Simulation summary

In4AlAsSb4 [Imm2, #44], phosphorus substituting for antimony (site 2 of 4), 1 in every 12 substituted | r2SCAN | ΔE_sub -0.19 eV
CdSbI [P2_1/m, #11], two-dimensional structure, 1L nanosheet | rVV10 | IP 5.19 eV
ScTi3Co2Ni6 [Cm, #8] | PBEsol | atomic volume 12.3 Å³ per atom
Ti2CSb [R-3m], N substituting for C, 1 in 7 | PBEsol | density of states N(E) averaged over approximately EF ± 0.4 eV 0.809 states/eV per atom